Computed values

HISS gives an O vacancy with added N near the interface of amorphous HfO2 on amorphous In2O3 (2.4 Å into the amorphous In2O3 from interface 1) (remark: one site in one model; shallow levels aren't counted; includes a wider rearrangement of the stack; a more oxidized form may be more stable) a most stable defect charge state with the Fermi energy at the amorphous In$_{2}$O$_{3}$ valence-band edge of 5 e.